{"compound": "N_O in amorphous In-Ga-Zn-O (In:Ga:Zn = 1:2:1)", "system": "O site originally coordinated by three Zn at 1.93, 1.94 and 2.01 Å and one Ga at 2.02 Å", "method": "r²SCAN", "remark": "a learned potential made the glass; not checked against measurements, and a related check on crystals missed; the RPA puts such levels lower in energy; one site in one model", "(+/-) transition level below the conduction band [eV]": 0.64}
{"compound": "first transition state in the aqueous cleavage of the Ge-S bond of Ge(OH)3-SGeH3 (a cluster model of sulfur-passivated germanium) by HF2⁻", "system": "3 further explicit waters, etchant at 1 mol/L, associative path; at this point: Ge-F forms", "method": "ωB97M-V/SMD//B3LYP-D4", "Wiberg bond order (WBO) of the germanium–sulfur bond to the leaving group": 0.92, "IAO partial charge of the central Ge [e]": 1.51, "charge of the departing S atom in the intrinsic atomic orbital basis [e]": -0.46, "WBI(Ge–F, forming)": 0.14}
{"compound": "Si(110) with H termination away from the reaction site", "system": "reaction SiHCl3(g) → SiHCl2* + Cl* (dissociative adsorption) at two bonded surface atoms (bare Ge and bare Ge), A = 1.25 nm² per surface cell", "method": "HSE06-D3(BJ)//r2SCAN+rVV10 with a ωB97M-V cluster correction", "remark": "not checked against measurements", "adsorption energy before reaction (negative if bound) [eV]": -0.49, "reaction energy relative to the separated reactants [eV]": -1.78}
{"compound": "reaction Ru(chd)(CO)3* → Ru(chd)(CO)2* + CO* on Ru/Si-terminated CsCl-type RuSi(110) precovered with 12.9 Si per nm²", "system": "1.7 nm² cell, chd: 1,3-cyclohexadiene", "method": "RPBE//rev-vdW-DF2", "remark": "the clean surface's value is doubtful; it binds differently on the clean surface", "difference in gas-referenced transition-state energy between the covered and clean surfaces (covered − clean) [eV]": 1.14}
{"compound": "loss of one Br atom from adsorbed Hf(NH3)Br4 to the Hf/N-terminated HfN(100) surface, leaving Hf(NH3)Br3* and Br*", "method": "RPBE//rev-vdW-DF2", "remark": "this method puts whole depositions too far uphill; the program warned about an electronic state", "surface reaction energy ΔE, each adsorbate in its own cell [eV]": 0.33}
{"compound": "Ti(OMe)4 adsorbed on bare Co(0001)", "system": "molecular adsorption, coverage 0.68 nm⁻²", "method": "rev-vdW-DF2", "remark": "the same calculation in r2SCAN+rVV10 missed its lab check; counts from the monomer, though the vapour can be largely dimers", "adsorption energy (negative if bound) [eV]": -1.56}
{"compound": "the reaction Me-amd* + HCOOH* → HMe-amd* + HCOO* on Ru(10-15)", "system": "HMe-amd: N,N'-dimethylacetamidine, Me-amd: N,N'-dimethylacetamidinate", "method": "optB88-vdW//rev-vdW-DF2", "remark": "the same calculation in rev-vdW-DF2 missed its lab check", "transition-state energy relative to the separately adsorbed reactants [eV]": 0.59}
{"compound": "gas-phase reaction SeH(SH) → Se + H2S", "method": "ωB97M-V//PBE0-D3(BJ)", "remark": "not checked against measurements", "enthalpy of reaction at 298 K [kJ mol⁻¹]": 162.7, "ΔG (298 K, 1 bar) [kJ mol⁻¹]": 131, "ΔG (500 K, 1 bar) [kJ mol⁻¹]": 110, "ΔG (700 K, 1 bar) [kJ mol⁻¹]": 88}
{"compound": "cubic SrTiO3", "space_group": "Pm-3m", "system": "Al on Ti's site", "method": "HSE", "remark": "this charge state isn't settled", "shortest Al–O bond length, q = +1 [Å]": 1.79, "Al off-site displacement, q = +1 [Å]": 0.25, "shortest Al–O bond length, q = -1 [Å]": 1.94, "Al off-site displacement, q = -1 [Å]": 0.00}
{"compound": "B at an interstitial site of the Σ5 (310)[001] symmetrical tilt boundary in CsCl-structured NiAl", "system": "0.78 nm² per solute atom", "method": "r²SCAN", "remark": "not checked against measurements", "ground-state-site segregation energy from an interstitial site in bulk NiAl (negative if energetically favourable) [eV]": -3.61}
{"compound": "HfO2 (polar orthorhombic Pca2₁) doped with La on 6.25% of the cation sublattice and charge-balanced by vacancies on 1.56% of O sites", "system": "biaxially strained (-2%) (111) film, one Hf30La2O63 special quasi-random supercell, monodomain state, direction 1 the long axis and direction 3 the polar axis, with P measured from fluorite", "method": "r²SCAN", "remark": "not checked against measurements", "elastic constant C44 [GPa]": 90, "elastic constant C55 [GPa]": 81, "elastic constant C66 [GPa]": 117}
{"compound": "clean Si-Co-Si trilayer-terminated CoSi2(111)", "system": "C atom (bonded to 3 H and C; one of 4 alike) of intact adsorbed Hf(NEtMe)4, coverage 0.91 × 10¹⁴ cm⁻²", "method": "r2SCAN on r2SCAN+rVV10 geometries", "ground-state QTAIM charge of C [e]": 0.06, "highest minus lowest initial-state C 1s core-level shift (CLS) among like atoms [eV]": 0.16}
{"compound": "Ni segregant at the Ti-terminated Cu(111)/TiN(111) coincidence interface", "system": "area per solute 0.66 nm², supercell with 4:3 surface cells, rotation angle 30°, in-plane strains in TiN of -2.4% and -2.4%", "method": "RPBE", "remark": "not checked against measurements; an idealized interface, with no sites tried inside the TiN", "impurity segregation energy from substitutional solution in bulk copper, energetically most favourable site (negative if bound) [eV]": -0.20}
{"compound": "cubic iridium", "space_group": "Fm-3m, no. 225", "system": "tin substitutional (SnIr)", "method": "RPBE + defect scattering theory", "residual resistivity increase per at.% of defects, dilute limit [μΩ cm per at.%]": 4.13}
{"compound": "amorphous indium gallium zinc oxide with an atomic ratio of In:Ga:Zn = 4:1:1", "system": "Ga atom (bonded to 5 O; 3.42 Å from the defect) at an O vacancy (charge 0; the missing O was bonded to 3 In and 1 Zn; nearest metals In at 1.7 Å, In at 2.1 Å, Zn at 2.3 Å, In at 2.4 Å and Zn at 3.3 Å)", "method": "LAK on r2SCAN geometries", "remark": "such values missed their lab check; a learned potential made the glass; it may ionize in a larger cell; the sign means little, as η is near 1", "C_Q (e²qQ/h) of ⁷¹Ga [MHz]": 12.3}
{"compound": "reaction Mo(CH3NCH2)(N(CH3)2)* → Mo(N(CH3)2)* + CH3NCH2* on Mo/N-terminated β-Mo2N(001)", "method": "harmonic transition-state theory on r2SCAN+rVV10//rev-vdW-DF2", "remark": "the same calculation in rev-vdW-DF2 missed its lab check on barriers; the saddle has no imaginary mode on a rigid slab", "log10 of the forward rate coefficient in s⁻¹ at 200 °C": -0.4, "log10 of the forward rate coefficient in s⁻¹ at 300 °C": 2.0, "log10 of the forward rate coefficient in s⁻¹ at 400 °C": 3.7, "common logarithm of the rate constant of the back reaction in s⁻¹ per site, at 300 °C and unit coverages": 7.4}